First-principles data

BeICl (Pbam) | r²SCAN+rVV10 | formation energy: -1.14 eV per atom